Computed values

With PBEsol, we obtain for Al2O3: α-Al2O3 with 1 C, 1 Mg and 2 H added, and 2 Al removed, in charge state +2, structure f421e7 an energy referenced to the starting point of -0.36 eV.
With PBEsol, we obtain for HfO2: the (−111) surface of monoclinic HfO2 with 2 F, 2 N, 1 O and 1 H added, structure 11a48f an energy referenced to the starting point of -0.64 eV.
Calculations on InSe: monolayer InSe with 3 S added and 1 Se removed, structure 106e25 with PBEsol yield an energy referenced to the starting point of -0.04 eV.
With PBEsol, we obtain for Si: silicon with 2 Pt and 2 H added, in charge state −2, structure e179a9 an energy referenced to the starting point of -0.35 eV.
With r2SCAN, we obtain for Ge: germanium with 2 O and 1 Si added, structure aacc6d an energy referenced to the starting point of -0.03 eV.
Calculations on MgO: MgO with 2 B and 1 N added, and 1 Mg and 1 O removed, in charge state +1, structure eb0603 with PBEsol yield an energy referenced to the starting point of -0.43 eV.
Calculations on SiO2: α-quartz with 2 C, 1 O and 2 H added, structure be7a29 with PBEsol yield an energy referenced to the starting point of -8.25 eV.
With PBEsol, we obtain for InP: InP with 1 P, 1 Si, 1 Zn and 1 H added, and 2 In removed, structure fd95ec an energy referenced to the starting point of -2.93 eV.
With PBEsol, we obtain for InAs: InAs with 4 As added, in charge state +1, structure 82d69b an energy referenced to the starting point of 1.29 eV.
Calculations on BN: monolayer hexagonal BN with 3 C added and 2 N removed, structure ee7542 with PBEsol yield an energy referenced to the starting point of -4.94 eV.
Calculations on Ru: the Ru(0001) surface with 4 N added, structure 1e70a1 with PBEsol yield an energy referenced to the starting point of -2.40 eV.
With PBEsol, we obtain for In2O3: In2O3 with 1 Ga, 1 Sn and 1 H added, and 2 In and 1 O removed, in charge state +2, structure 42f757 an energy referenced to the starting point of -0.30 eV.